* Rh substituting for one Si atom at a depth of 2.5 Å in Si-terminated tetragonal MoSi2(112): BEEF-vdW on rescaled rev-vdW-DF2 geometries (remark: the same calculation in rev-vdW-DF2 missed its lab check on pure metals) formation energy of substitutional Rh on the Si site (referenced to the elemental solids) 1.57 eV, segregation energy ΔE_seg referenced to a like site 4.4 Å beneath the surface (negative values favour this site) -0.79 eV